[r²SCAN+rVV10] SnSeTe, sheet, +2% biaxial strain in its plane: E_vac − E_VBM = 5.87 eV
[DFT (r2SCAN)] ordered Sn0.5Si1.5GeC in Cm, No. 8: minimum first-shell coordination distance d_min of Ge = 2.353 Å, largest Ge–ligand distance in the first coordination shell = 2.815 Å